First-principles data

Calculations on orthorhombic AlRuGa in Pmmm with HSE06 yield a DOS near E$_F$ (about ±0.2 eV) of 0.277 states/eV per atom, a mean Fermi speed of 10.30 10⁵ m/s, a G$_{VRH}$ of 79.66 GPa, a Hill-averaged Young's modulus of 202.5 GPa, a polycrystalline Poisson's ratio ν (Hill average) of 0.271 and a longitudinal acoustic velocity (polycrystalline average) of 6.193 km/s. Calculations on EuAg4Sb2 in R-3m with PBEsol (remark: doubtful) yield a DOS near E$_F$ (about ±0.2 eV) of 0.702 states/eV per atom. With SOGGA11, we obtain for hexagonal Mo$_4$ZnGaC$_2$ in P$\bar{6}$m2 a DOS near E$_F$ (about ±0.2 eV) of 0.552 states/eV per atom. Calculations on rhombohedral ordered Ga$_{0.5}$In$_{0.5}$Bi in R3m with HSE06 yield a DOS near E$_F$ (about ±0.2 eV) of 0.061 states/eV per atom. Calculations on AgSn in Pmma (on the lattice of AgAl) with vdW-DF3-opt1 yield a DOS near E$_F$ (about ±0.2 eV) of 0.315 states/eV per atom and a mean Fermi speed of 10.45 10⁵ m/s. With PBEsol, we obtain for orthorhombic YRuAl$_2$ in Cmcm (keeping the YCoAl$_2$ lattice) a DOS near E$_F$ (about ±0.2 eV) of 0.641 states/eV per atom. Calculations on hexagonal AuIn in P6$_3$/mmc with HSEsol+SOC yield a DOS near E$_F$ (about ±0.2 eV) of 0.375 states/eV per atom and a mean Fermi speed of 11.25 10⁵ m/s. With r²SCAN+D3(BJ), we obtain for VSnS3Se in Pm a DOS near E$_F$ (about ±0.2 eV) of 0.353 states/eV per atom, a spin polarisation in the vicinity of the Fermi level of 74.31 % and a highest spin magnetic moment among all atomic sites of 1.216 μ_B. With PBEsol, we obtain for tetragonal ScHfGa$_6$ in P4/mmm (remark: doubtful) a DOS near E$_F$ (about ±0.2 eV) of 0.246 states/eV per atom. With PBEsol, we obtain for TiHfZr2 in P4/mmm a DOS near E$_F$ (about ±0.2 eV) of 1.571 states/eV per atom, a mean Fermi speed of 3.775 10⁵ m/s, a directionally averaged bare plasma frequency of 6.103 eV, a Drude ħω_p (ab-plane component) of 6.141 eV, an intraband plasma energy for polarisation parallel to the c axis of 6.026 eV and a direction-averaged resistivity scaling figure of merit (ρ$_{0λ}$) of 5.949 10⁻¹⁶ Ω m². Calculations on trigonal MgLaNi$_2$P$_2$ in P$\bar{3}$m1 (-0.5% (11$\bar{2}$0) biaxial strain) with HSE06 yield a DOS near E$_F$ (about ±0.2 eV) of 0.324 states/eV per atom, an energy relative to the unstrained structure of 0.598 meV per atom and an average in-plane normal stress (+ tensile, − compressive) of -1.232 GPa. Calculations on TaMoGe2Si2 in #12 with AM05 yield a DOS near E$_F$ (about ±0.2 eV) of 0.283 states/eV per atom. With r²SCAN+SOC, we obtain for hexagonal ordered ScNiGe$_{0.5}$Si$_{0.5}$ in P$\bar{6}$m2 (keeping the Nd$_2$Ni$_2$GeSi lattice) a DOS near E$_F$ (about ±0.2 eV) of 0.976 states/eV per atom. With HSE06, we obtain for trigonal Hf$_6$CO$_2$ in P$\bar{3}$1m a DOS near E$_F$ (about ±0.2 eV) of 0.537 states/eV per atom. With LAK, we obtain for tetragonal Ga$_2$PN in P4/mmm (-1.2% (001) biaxial strain) a DOS near E$_F$ (about ±0.2 eV) of 0.360 states/eV per atom, a mean Fermi speed of 5.264 10⁵ m/s, an energy relative to the unstrained structure of 3.498 meV per atom and an average in-plane normal stress (+ tensile, − compressive) of -3.675 GPa. With PBEsol, we obtain for cubic Mn$_2$CoSn in F$\bar{4}$3m (+2% (111) biaxial strain) (remark: doubtful) a DOS near E$_F$ (about ±0.2 eV) of 1.073 states/eV per atom, a mean Fermi speed of 1.093 10⁵ m/s, a spin polarisation in the vicinity of the Fermi level of 74.78 %, a highest spin magnetic moment among all atomic sites of 3.039 μ_B, an energy relative to the unstrained structure of 9.955 meV per atom and an average in-plane normal stress (+ tensile, − compressive) of 6.172 GPa. With HSE06, we obtain for orthorhombic Y$_2$Ag$_2$Ga in Cmmm a DOS near E$_F$ (about ±0.2 eV) of 0.494 states/eV per atom, a G$_{VRH}$ of 25.33 GPa, a Hill-averaged Young's modulus of 67.65 GPa, a polycrystalline Poisson's ratio ν (Hill average) of 0.335, a longitudinal acoustic velocity (polycrystalline average) of 3.871 km/s and a shear sound speed (polycrystalline) of 1.928 km/s. With r²SCAN, we obtain for cubic AlScIrPt in F$\bar{4}$3m (keeping the MgScIrPt lattice) a DOS near E$_F$ (about ±0.2 eV) of 0.572 states/eV per atom, a mean Fermi speed of 5.364 10⁵ m/s, a directionally averaged bare plasma frequency of 5.823 eV and a direction-averaged resistivity scaling figure of merit (ρ$_{0λ}$) of 9.515 10⁻¹⁶ Ω m². Calculations on orthorhombic TaRuZnNi in Pmmm with r²SCAN yield a DOS near E$_F$ (about ±0.2 eV) of 0.600 states/eV per atom, a mean Fermi speed of 3.266 10⁵ m/s, a directionally averaged bare plasma frequency of 3.934 eV and a direction-averaged resistivity scaling figure of merit (ρ$_{0λ}$) of 13.01 10⁻¹⁶ Ω m². Calculations on tetragonal Ta$_3$Ga$_2$ in P4/mbm with r²SCAN yield a DOS near E$_F$ (about ±0.2 eV) of 0.292 states/eV per atom. Calculations on orthorhombic Lu$_3$GeSe$_2$ in Immm (keeping the Sc$_3$GeSe$_2$ lattice) with optB86b-vdW yield a DOS near E$_F$ (about ±0.2 eV) of 0.243 states/eV per atom. Calculations on tetragonal ordered Hf$_{0.5}$Zr$_{1.5}$Cu in P4mm (keeping the HfZr$_3$Au$_2$ lattice) with r²SCAN yield a DOS near E$_F$ (about ±0.2 eV) of 0.571 states/eV per atom. Calculations on monoclinic PtPdIn in C2/m (+3.6% [010]/[001] shear strain) with r²SCAN yield a DOS near E$_F$ (about ±0.2 eV) of 0.307 states/eV per atom, an energy relative to the unstrained structure of 4.200 meV per atom and a shear stress component of 2.272 GPa. With r²SCAN, we obtain for trigonal Zr$_2$Nb$_2$VN$_5$ in P3m1 (keeping the Ta$_2$Nb$_2$VN$_5$ lattice) a DOS near E$_F$ (about ±0.2 eV) of 0.323 states/eV per atom. Calculations on cubic Ti$_2$MoPd in Fm$\bar{3}$m with LDA yield a DOS near E$_F$ (about ±0.2 eV) of 0.462 states/eV per atom and a mean Fermi speed of 3.940 10⁵ m/s. Calculations on hexagonal ScHf$_5$ in P$\bar{6}$2m with WC yield a DOS near E$_F$ (about ±0.2 eV) of 0.701 states/eV per atom. Calculations on cubic ScNi$_4$Cd in F$\bar{4}$3m with HSE06 yield a DOS near E$_F$ (about ±0.2 eV) of 0.412 states/eV per atom. With BLYP, we obtain for orthorhombic RuPtAgAl$_3$ in Amm2 (keeping the RuPtCuAl$_3$ lattice) a DOS near E$_F$ (about ±0.2 eV) of 0.485 states/eV per atom. With r²SCAN, we obtain for orthorhombic AgSbSn in Amm2 a DOS near E$_F$ (about ±0.2 eV) of 0.369 states/eV per atom, a mean Fermi speed of 10.04 10⁵ m/s, a directionally averaged bare plasma frequency of 7.231 eV and a direction-averaged resistivity scaling figure of merit (ρ$_{0λ}$) of 11.71 10⁻¹⁶ Ω m². With LAK, we obtain for rhombohedral MgZr$_2$N in R$\bar{3}$m a DOS near E$_F$ (about ±0.2 eV) of 0.563 states/eV per atom and a mean Fermi speed of 3.456 10⁵ m/s. With optB88-vdW, we obtain for Ti3MgC in Pm-3m a DOS near E$_F$ (about ±0.2 eV) of 0.613 states/eV per atom. Calculations on tetragonal PbGe$_3$ in I$\bar{4}$2d with PBEsol yield a DOS near E$_F$ (about ±0.2 eV) of 0.088 states/eV per atom, a G$_{VRH}$ of 29.04 GPa, a Hill-averaged Young's modulus of 73.45 GPa, a c$_{11}$ of 80.21 GPa, a c$_{12}$ of 37.55 GPa and a c$_{13}$ of 38.35 GPa.